BeAu2O4 (P4/nmm) by r2SCAN+rVV10 -> density ρ 9.18 g/cm3, energy relative to competing phases -12 meV atom⁻¹, atomization energy per atom 4.27 eV/atom
Cu2Mg10Zn13Te24 (Pm) by r²SCAN -> E_form -0.71 eV/atom
FeCoNiGa (F-43m), (210) surface plane by r²SCAN -> WF 4.44 eV
Sc5As2S (Pnma) by r²SCAN -> mean atomic volume 18.9 Å³/atom
GeSe2 (germanium(IV) selenide) (I212121) by r2SCAN+rVV10 -> elastic shear modulus 14 GPa, modulus of elasticity in tension 36 GPa; vs measured: GeSe2 (amorphous): shear modulus = 10 GPa, Young's modulus = 27.5 GPa
xenotime-type holmium orthoarsenate by HSE06 (remark: 4f levels left out) -> computed minimum vertical gap between the valence and conduction bands 6.13 eV
GeSi2O6 (Pnma) by r2SCAN+rVV10 -> computed electronic band gap 4.76 eV
Mg12Zn3NbTe16 (I-42m) by r2SCAN+rVV10 (remark: the magnetic order is undecided) -> total magnetic moment per atom 0.09 μB per atom
K4La10Te11 (P-3m1), no spin by r2SCAN+rVV10 -> E_form -1.60 eV/atom
ordered GaSb0.5As0.5 (I-42d) by HSE06 -> computed electronic band gap 1.07 eV; vs measured: GaSb0.5As0.5 (alloy, F-43m): band gap = 0.81 eV
Ag2BiF5 (Pnma) by HSE06 -> computed electronic band gap 2.65 eV
Cs2KYH6 (P4/mmm), (103) surface plane by r²SCAN -> surface energy per unit area 0.20 J/m^2